r2SCAN meta-GGA gives the Mn_Cu + C_i defect complex in Cu (copper) (space group Fm-3m) (108-site cell, d_pair = 1.86 Å, 4 host neighbors in common, CN(C–Cu) = 5) a closest C-Cu contact of 1.92 Å.